First-principles data

tetragonal Ti2Co3Al3 (space group P4mm, no. 99) was studied in EAM (force field), where its arithmetic mean of the Voigt and Reuss shear moduli equals 42.63 GPa, its Young's modulus (Voigt–Reuss–Hill average) equals 112.2 GPa, its elastic modulus C11 equals 143.0 GPa, its elastic modulus C12 equals 80.90 GPa, its elastic modulus C13 equals 86.99 GPa and its elastic modulus C33 equals 123.3 GPa.